With HSE06-D3(BJ)//r²SCAN+rVV10 with a ωB97M-V cluster correction, we obtain for the etch step (*O)2SiF2 + H2(g) → (*O)SiHF2 + *OH (H2 breaking the Si-O back bond; once the site has reacted with 1 HF) on α-cristobalite SiO2(101) surface with 4.9 single silanols/nm² (cell area 1.63 nm²) (remark: not checked against measurements) an adsorption energy E_ads before reaction (negative = exothermic) of -0.10 eV and a ΔE_rxn from isolated reactants to product of 0.91 eV.
Calculations on the reaction GaCl3(g) + H* → GaCl2* + HCl(g) (exchange with a surface group; the two bonds swap partners) at a surface Si atom on H/Si(001)-(2×1) (2.36 nm² supercell) with RPBE//r²SCAN+rVV10 (remark: not checked against measurements) yield an E_ads before reaction (negative = bound) of 0.13 eV, an energy of the separated products relative to the separated reactants of 0.42 eV, an energy of the adsorbed products relative to the separated reactants, before desorption of 0.60 eV and a desorption energy of the gaseous product of -0.18 eV.